DFT results

PBEsol+DMFT gives a Nb-for-Cr substitution in monoclinic CrAuSe<sub>4</sub> (P2/m) (substitution level 1/4) a maximum PM-phase persistent d-shell moment of 3.244 μ_B and a largest instantaneous d-electron local moment of 3.462 μ_B.